We ran DFT-PBEsol on Cu-for-Ir substitution at the CSL interface of IrAl(110) and WC-type TaN(0001) (Ta-terminated) (one impurity atom per 1.14 nm², near-coincidence match of 9:16 surface cells, in-plane rotation 5.9°, misfit accommodated by straining TaN -0.4% and -4.2%) (remark: not checked against measurements; an idealized interface, with no sites tried inside the TaN) and found that its energy change on moving the solute from a substitutional site in bulk IrAl to the most stable segregation site is 0.07 eV.